Simulation summary

When a H adatom on Nb(100) is calculated with RPBE (remark: the same calculation in r2SCAN+rVV10 missed its lab check on barriers), the surface migration energy by the hopping mechanism, easiest direction is 0.279 eV.

We ran DD-r²SCAN on the Be$_{\mathrm{C}}$-Be$_{\mathrm{C}}$ associate in diamond (carbon) (energetically preferred configuration in each charge state) and found that its defect relaxation volume in charge state -1 at E$_F$ = E$_{VBM}$ is 6.9 Å^3, its V$_{rel}$ (q = -1, E$_F$ = CBM) is 6.0 Å^3, its lowest (most negative or least positive) strain derivative of the formation energy among defect orientations, (001) biaxial tension, charge state -1, Fermi level at the valence band maximum is -388 meV/%, its upper bound over defect orientations of the formation energy change per unit tensile biaxial strain in the (001) plane, charge -1, Fermi level at VBM is -346 meV/%, its strain derivative of the defect formation energy for uniaxial stress along [110] (tensile strain positive), charge state -1, E$_F$ at the VBM, minimum over defect orientations is -309 meV/% and its formation energy change per unit tensile strain under [110] uniaxial stress, highest value over orientations, q = -1, E$_F$ at the valence band maximum is -75 meV/%.

When a Zn atom (bonded to 5 O; to 4 O without the defect; 2.46 Å from the defect) at interstitial H (charge -1; as a hydroxyl; nearest metals Zn at 2.5 Å, Zn at 2.5 Å, In at 2.7 Å, Zn at 2.7 Å and Zn at 2.8 Å) in amorphous In-Ga-Zn oxide (In:Ga:Zn = 1:1:4) is calculated with r2SCAN (remark: not checked against measurements; a learned potential made the glass; metals trap two of the electrons, and in HSE06 such forms are almost never as stable as charge +1; includes a lasting rearrangement of the glass; without the cell's charged background, about 0.2 eV higher per unit of positive charge; with the core hole its sign may differ), the initial-state Zn 1s core-level shift (CLS) from the mean Zn binding energy in the defect-free film is -0.63 eV and the initial-state chemical shift of the Zn 1s XPS binding energy from the same atom's defect-free value is -0.60 eV.

We ran r²SCAN+rVV10//rev-vdW-DF2 on the reaction CH3C(O)2CHC(CH3)O* → acac* + O* on Pt(111) (acac: acetylacetonate) (remark: not checked against measurements) and found that its ΔE$_r$ (each adsorbed species calculated separately) is -0.34 eV.

When CH4 adsorbed on Rh(100) is calculated with optB88-vdW//rev-vdW-DF2 (remark: the same calculation in rev-vdW-DF2 missed its lab check), the energy of adsorption (negative = exothermic) is -0.20 eV.

We ran ωB97M-V//ωB97X-D3(BJ) on the gas-phase ion-pair formation e⁻ + Cr(CO)4(NH3) → Cr(CO)4⁻ + NH3⁺ + e⁻ (remark: not checked against measurements) and found that its 0 K thermochemical threshold energy is 9.89 eV.

When 4H-SiC (space group P6₃mc) in which O replaces 2.78% of the Si atoms (1.3×10²¹ cm⁻³) (q = 0 dopants repeated periodically, hexagonal site bonded to 4 C, r2SCAN lattice constants of the undoped host, Cₛ site symmetry, spin-orbit omitted) is calculated with HSE06 on r²SCAN geometries (remark: not checked against measurements; another form is close in energy, and other methods may prefer it), the supercell magnetic moment per dopant atom is 2 μ_B, the local magnetic moment of O is 0.13 μ_B and the spin moment on the atoms adjacent to O is 0.79 μ_B.

When a Ga atom (bonded to 4 O; 3.28 Å from the defect) at an O vacancy (charge +2; the missing O was bonded to 2 Ga and 1 Zn; nearest metals Zn at 1.8 Å, Ga at 2.1 Å, Ga at 2.6 Å, Zn at 3.0 Å and Ga at 3.3 Å) in non-crystalline Ga-Zn oxide of metal composition Ga:Zn = 2:1 is calculated with r2SCAN (remark: not checked against measurements; a learned potential made the glass; without the cell's charged background, about 0.2 eV higher per unit of positive charge; with the core hole its sign may differ), the initial-state Ga 1s core-level shift (CLS) from the mean Ga binding energy in the defect-free film is 0.85 eV and the initial-state chemical shift of the Ga 1s XPS binding energy from the same atom's defect-free value is 0.53 eV.

When the recoil ejection of H from the surface of Si0.5Ge0.5(100)-(2×1), with one H on each dimer atom (kick along the outward normal to the H atom, which has 1 H-Si bond to the surface and lies 0.08 Å below the highest atom, 1.22 nm² cell at 0 K) is calculated with r2SCAN (remark: not checked against measurements), the neutral H removal energy at frozen geometry is 3.51 eV.

We ran rev-vdW-DF2 on the band of the Hf-Cl stretch of Cl bonded to Hf (mixed with the Hf-O stretch of OH bonded to Hf and Sn; one mode per cell) at the reacting site after the step Sn-O-H* + HfCl4 → Sn-O-HfCl3* + HCl (earlier: SnCl4 binds at O-H and loses Cl as HCl, then H2O replaces the grafted group's Cl with OH, releasing HCl (three times)) on α-cristobalite SiO$_2$(101) surface with 4.9 single silanol groups per nm² (cell area 1.6 nm²) (remark: not checked against measurements; the product may have lower forms; less sure, as it couples to atoms that were held) and found that its IR intensity per cell from the dynamic dipole normal to the surface is 26 km/mol.

We ran PBEsol ΔSCF on r²SCAN+rVV10 geometries on a surface O atom (bonded to 3 Hf, and to O of the adsorbate; 3.1 Å below the adsorbate-free surface's top heavy atom) beside adsorbed atomic O on fluorinated monoclinic HfO2(-111), with 18.3 F per nm² (coverage 0.76 per nm²) (remark: its lab check passed, but had no case like this; the surface is metastable, as it has a lower form; a bond of the surface opens; less sure, as electrons probably drifted into a level that the hole pulls down) and found that its O 1s BE (vs. E$_{vac}$ of the adsorbate-free surface, one-point calibration to experiment) is 540.60 eV and its oxygen 1s core-electron binding energy shift (ΔCEBE) from the same level in the substrate is 2.77 eV.

We ran RPBE//rev-vdW-DF2 on the reaction ZrCpCl2* → ZrCpCl* + Cl* on Al-terminated D023-ZrAl3(110) (remark: this method puts whole depositions too far uphill) and found that its ΔE$_r$ (each adsorbed species calculated separately) is -0.31 eV.

We ran r2SCAN on Ir on Ni's site in NiSi2 (Fm-3m) (rich limits set by the pure elements or spontaneous vacancies, ignoring other compounds) (remark: not checked against measurements) and found that its heat of solution of bulk iridium at the Ni-rich limit is -1.55 eV and its heat of solution of bulk iridium at the Si-rich limit is -1.89 eV.

We ran rev-vdW-DF2 on CO on Ir(100) and found that its ΔE$_{ZPE}$ upon adsorption is 0.08 eV, its net charge of the adsorbed species by Bader analysis is -0.13 e, its ΔWF on adsorption, 1.19 nm² per adsorbate is 0.08 eV and its largest harmonic frequency of the adsorbed species is 2000 cm⁻¹.

When a rearranged form of amorphous Al2O3 with OH, after replacing 0.9 OH per nm² by Br (1.11 nm² cell) is calculated with HSE06//r²SCAN+rVV10 (remark: a rebuilt layer, which a real surface needn't reach; one patch of a glass that a learned potential made), the vacuum level shift relative to the unmodified surface, referenced to the electrostatic potential deep in the slab is 0.72 eV.

When the point defect Li$_{\mathrm{Ga}}$ in cubic gallium phosphide (net magnetization 1 μB (q = -1), 0 μB (q = -2)) is calculated with HISS (remark: from an extrapolated curve; such barriers missed their lab check, and real ones can be far lower), the nonradiative electron capture barrier in the Marcus approximation, charge state -1 before capture is 1.95 eV, the classical barrier for hole capture at charge state -2 (configuration-coordinate diagram) is 0.18 eV and the activation barrier for capture of a hole at charge -2, Marcus model is 0.06 eV.

When Mg migration by the vacancy mechanism in Ni2Si (Pnma) (on Ni's site, paired with a vacancy of Ni, axes b < a < c, rich limits set by the pure elements or spontaneous vacancies, ignoring other compounds) is calculated with optB86b-vdW on r²SCAN geometries (remark: the same calculation in r2SCAN missed its lab check; diffusion in real samples may be far faster), the E$_a$ for diffusion, equilibrium c$_v$, Ni-rich is 2.37 eV and the E$_a$ for diffusion, equilibrium c$_v$, Si-rich is 1.57 eV.

When an In dangling bond (backed by two As and one O) with added H near the interface of Al2O3 on In-terminated InAs(001) (0.5 Å into the InAs from interface 2, the lower cation-terminated (001) face of InAs against Al2O3) is calculated with r2SCAN (remark: one site in one model; a lower structure may be missing; not checked against measurements), the E$_b$(H) at constant q = 0 (vs. free H atom, E$_b$ > 0 means bound) is 2.45 eV.

When SiF$_3$-N(CH$_3$)SiH$_3$ (solvent: water) (before reaction begins at the bond denoted by the dash) is calculated with ωB97M-V/SMD//B3LYP-D4, the Wiberg bond index of the Si–N bond to the leaving group is 0.84, the IAO charge on the central Si atom is 2.08 e, the leaving-nitrogen IAO charge is -1.05 e, the HOMO level is -10.039 eV and the E$_{LUMO}$ (possibly a diffuse state) is 0.793 eV.

We ran PBEsol on HSE06 geometries on the point defect La$_{\mathrm{Zr}}$ in zircon-type ZrSiO$_4$ (charge +1, spin 1, about C1 symmetry, nucleus: La with 8 O at 2.30 to 2.60 Å, part of the defect, 4.86 Å from the atom with the most spin) (remark: the defect's images may have set the spin's place; the isotropic part lacks core polarization) and found that its isotropic part of the ¹³⁹La hyperfine tensor is -5.03 MHz and its b(¹³⁹La) (A∥ = a$_{iso}$ + 2b) is 7.26 MHz.

When the point defect Tc$_{\mathrm{Al}}$ in 2H-aluminum nitride (N↑ − N↓ equivalent to 4 μB at q = 0 and 5 μB at q = -1, higher-lying local minimum at q = 0) is calculated with r²SCAN + one-dimensional multiphonon theory with HSE06 coupling (remark: from an extrapolated curve; other routes probably dominate; such values missed their lab check badly, and real capture can be far faster), the σ$_p$ (direct multiphonon, 300 K, q = -1) is 1.4e-24 cm².

We ran r2SCAN on an O atom (bonded to 4 In; 2.89 Å from the defect) at interstitial H (charge -1; as a hydroxyl; nearest metals Zn at 2.4 Å, Zn at 2.4 Å, In at 2.6 Å, In at 2.7 Å and Ga at 3.1 Å) in amorphous indium gallium zinc oxide with an atomic ratio of In:Ga:Zn = 5:1:6 (remark: such values missed their lab check; a learned potential made the glass; it may ionize in a larger cell; metals trap two of the electrons, and in HSE06 such forms are almost never as stable as charge +1) and found that its NQCC C_Q for ¹⁷O is 2.64 MHz and its asymmetry parameter η of the electric field gradient tensor is 0.58.

We ran LAK on r²SCAN geometries on an O atom (of a hydroxyl; neighbours Ga at 1.92 Å (which has 5 O), In at 2.12 Å (5 O); H at 0.968 Å; 0.97 Å from the defect) at an O vacancy holding two H (charge +2; as one H on metal and a hydroxyl; the missing O was bonded to 3 Ga; nearest metals Ga at 1.9 Å, Ga at 1.9 Å, Ga at 3.1 Å, Ga at 3.8 Å and Ga at 3.9 Å) in amorphous In-Ga oxide (In:Ga = 1:5) (remark: such values missed their lab check; a learned potential made the glass; the sign means little, as η is near 1) and found that its NQCC C_Q for ¹⁷O is -6.11 MHz and its asymmetry parameter η of the electric field gradient tensor is 0.82.

When Ag_5 cluster on the clean RuO$_2$(110) surface (most stable configuration found, no reaction with the surface) is calculated with RPBE (remark: the same calculation in r2SCAN+rVV10 missed its lab check; the slab's magnetism may be an artefact), the cluster binding energy per atom vs. separated adatoms on the surface (positive = bound) is 0.59 eV, the detachment energy of one atom to an isolated adatom is 0.89 eV, the formation energy per atom relative to the bulk metal is 0.43 eV, the cluster binding energy per atom with respect to atoms in vacuum (> 0 if bound) is 1.59 eV and the ΔE of fission into supported clusters of size 3 and 2 is 0.39 eV.

We ran r2SCAN on Al on Mo's site in Mo3Si (Pm-3n) and found that its net Bader charge of aluminum is 2.01 e, its Al magnetic moment is 0 μ_B, its relaxation volume is -0.1 Å^3, its shortest Al-Mo interatomic distance is 2.45 Å and its shortest Al-Si interatomic distance is 2.71 Å.

We ran DD-PBE0 on HSE06 geometries on the Hf$_{\mathrm{Zr}}$-N$_{\mathrm{O}}$ associate in monoclinic zirconia (P2$_1$/c) (charge +2, spin 1/2, on the O site with 3 Zr at a mean 2.09 Å, about C1 symmetry, nucleus: O with 3 Zr at 2.07 to 2.17 Å, 2.63 Å from the atom with the most spin) and found that its isotropic hyperfine interaction with the oxygen-17 nucleus is -4.53 MHz, its ¹⁷O anisotropic HFCC A$_{aniso}$ (A∥ = A$_{iso}$ + 2A_aniso) is -4.88 MHz, its electric quadrupole interaction constant eQV_zz/h of O-17 is 0.59 MHz and its N↑ − N↓ in the atom's Voronoi cell is 0.030 electrons.

When a-Sn-Zn-O (Sn:Zn = 1:1) containing an H_i defect (averaged over samples) is calculated with HISS + transition-state theory with r²SCAN prefactors (remark: a learned potential made the glass; the activation energy is too high, to judge by measurements on In-Ga-Zn oxides), the activation energy of diffusion for the defect in the +1 charge state, 100–400 °C is 1.28 eV.

When an O atom (bonded to 4 Zn; 3.01 Å from the defect) at interstitial H (charge -1; as H on metal; nearest metals Zn at 1.6 Å, Zn at 1.7 Å, Zn at 3.1 Å, Zn at 3.5 Å and Ga at 3.5 Å) in non-crystalline Ga-Zn oxide of metal composition Ga:Zn = 1:5 is calculated with HSE06 on r²SCAN geometries (remark: such values missed their lab check; a learned potential made the glass; usually not the lowest form at this charge; includes a lasting rearrangement of the glass), the NQCC C_Q for ¹⁷O is 2.36 MHz.

We ran G0W0@ωB97X-D3(BJ)//ωB97X-D3(BJ) on gaseous InCl2(NEt2) (name: dichloro(diethylamido)indium) (remark: not checked against measurements) and found that its ionisation energy of occupied level 20, counted from the highest, degenerate levels grouped is 25.5 eV, its ionisation energy of occupied level 21, counted from the highest, degenerate levels grouped is 25.8 eV, its ionisation energy of occupied level 22, counted from the highest, degenerate levels grouped is 25.9 eV and its ionisation energy of occupied level 23, counted from the highest, degenerate levels grouped is 28.0 eV.

We ran PBEsol ΔSCF on r²SCAN+rVV10 geometries on a C atom (in C8H21N2Si; bonded to H, N and C, and to 2 W of the surface) of reacted SiH2(NEt2)2 (split into C8H21N2Si (on W) and H (on W)) on clean (110) surface of tungsten (θ = 0.67 nm⁻²) (remark: not checked against measurements; other products may be lower) and found that its core-level C 1s binding-energy shift (relative to C bonded to 2 H, N and C in gaseous SiH2(NEt2)2, after adding the adsorbate-free surface's work function) is -0.67 eV.

We ran r²SCAN+rVV10//rev-vdW-DF2 on the reaction Ti(N(CH3)2)3Cp(g) + SiCl4(g) → TiSi(s) + 4 C2H4(g) + 3 HCN(g) + 4 HCl(g) (remark: this method missed its lab check, putting depositions too far uphill) and found that its electronic energy of reaction is 12.05 eV, its ΔG$_{rxn}$ (200 °C, each gas at 1 bar) is 4.53 eV, its ΔG$_{rxn}$ (300 °C, each gas at 1 bar) is 3.15 eV and its ΔG$_{rxn}$ (400 °C, each gas at 1 bar) is 1.78 eV.

We ran HISS on N_O with an additional H near the a-SiO$_2$/a-InGaZnO$_4$ interface, model 2 (3.5 Å deep in a-InGaZnO$_4$, measured from interface 2) (remark: one site in one model; includes a wider rearrangement of the stack; not checked against measurements) and found that its ΔE$_{pass}$ relative to H$_2$ molecules, E$_F$ at mid-gap of a-InGaZnO$_4$ (negative = exothermic) is -1.88 eV.